First-principles data

Task: estimate the LAK on r²SCAN geometries result for an H atom (neighbours In at 1.80 Å (which has 4 O); nearest O at 2.86 and 2.87 Å) at an O vacancy holding one H (charge +1; as H on metal; the missing O was bonded to 1 In and 2 Ga; nearest metals In at 2.0 Å, Ga at 2.7 Å, Ga at 2.9 Å, Zn at 3.2 Å and Zn at 3.3 Å) in amorphous InGaZnO4 of low density (4.75 g/cm³) (remark: such values missed their lab check, which had only other elements; a learned potential made the glass; includes a lasting rearrangement of the glass).
Answer: ²H quadrupole coupling constant C_Q 0.051 MHz and electric-field-gradient (EFG) asymmetry η 0.04